Crystal	Space group	System	experimental value	Theory	Calculated band-gap energy [eV]
Lu3AuTa12O36	Pm	-	-	r²SCANh	2.81
MgK₆O₄	P6₃mc	-	-	DFT-r2SCAN	2.25
Nb₄₉Ge₁₅	P1	spin polarisation off	-	DFT-r2SCAN	0.00
Li₂SiTeSe₂	Cmc2₁	-	-	r²SCAN+rVV10	2.34
HfCaSb₂	R-3m	-	-	DFT-r2SCAN	0.00
CaHf4O9	I-4	-	-	DFT-HSE06	5.94
ordered In₀.₅Al₀.₅P	Pna2₁	-	In0.5Al0.5P (alloy, F-43m): smallest direct gap 2.61 eV (film, 6e+17 carriers per cm³, p-type cladding layer in laser structure, photoreflectance)	DFT-HSE06	2.51
MoIrPt₁₄S₁₆	Cm	-	-	DFT-HSE06	1.34
GdLa₁₇O₂₄Cl₆	P1	-	-	DFT-r2SCAN	3.33
Ga₂MgTeSe₃	P1	start: r²SCAN	-	GW (G0W0 from r²SCAN)	3.08
SnCs₂Te₄	P-1	-	-	DFT-HSE06	1.45
Ge₁₅Si₂	F-43m	-	-	DFT-HSE06	1.47